DFT results

Ag2SnS2Se in Cmc2_1 | HSE06 | calculated electronic band gap: 1.1 eV
CaPb in P4/mmm | HSE06 | calculated electronic band gap: 0.0 eV
(110)-oriented intermetallic Ir3PtAl4 surface in P4/mmm, 6.2 Å film | r²SCAN+SOC | calculated electronic band gap: 0.0 eV
Ta4GeSi, (101) film, about 8 Å thick, with Ti for the outermost Ge | HSE12s+SOC | calculated electronic band gap: 0.0 eV
potassium lead tin selenide (K2PbSn2Se4) in C2/m | GW (G0W0 from PBEsol) | calculated electronic band gap: 1.2 eV
Sr2FeAuO6 in R-3 | HSEsol (remark: not the ground state) | calculated electronic band gap: 1.3 eV
intermetallic BaSrIn, film, in (110) orientation,, about 14 Å thick, with La for the outermost Ba | HSE06 | calculated electronic band gap: 0.0 eV
silicon ditelluride in P2_1/c, 2D slab, 2 layers | HSE03 | calculated electronic band gap: 1.7 eV